Simulation summary

Crystal	Space group	Case	Theory	Remark	Result
C18H16Cl2N4Pd	P-1, No. 2	under 2 GPa pressure	r2SCAN+D3(BJ)	doubtful	directionally averaged hole effective mass (harmonic mean) 4.350 m0
copper metavanadate	P-1, No. 2	-1% strain applied along the [001] axis	MACE-MPA-0+D3(BJ) (machine-learned potential)	-	E_strained − E_unstrained 0.229 meV/atom; tension-positive uniaxial stress -0.593 GPa